## PtCl2Br2 (space group P-1, no. 2)
rVV10 results
a-axis length: 3.776 Å
b: 5.633 Å
c-axis length: 5.816 Å

## L12 NbRh3, platinum atom occupying a rhodium lattice site, 8.33% Pt substitution
DFT-r2SCAN results
a-axis length: 3.874 Å
average distance from the dopant site to its 12 nearest neighbors: 2.755 Å
ΔV_atom/V_atom: 0.610 %

## B20 nickel monosilicide (space group P213, no. 198), cobalt atom occupying a nickel lattice site, 12.5% Co substitution
DFT-r2SCAN results
a-axis length: 4.448 Å
average distance from the dopant site to its 7 nearest neighbors: 2.354 Å
ΔV_atom/V_atom: -1.140 %

## ordered Sn0.4Ge0.6S0.2Te0.8 (space group Cm, no. 8), lithium atom occupying a germanium lattice site (6-fold site), 1 out of 9
DFT-r2SCAN results
a-axis length: 7.622 Å
b: 21.05 Å
c-axis length: 4.496 Å
average distance from the dopant site to its 6 nearest neighbors: 3.101 Å
ΔV_atom/V_atom: -2.263 %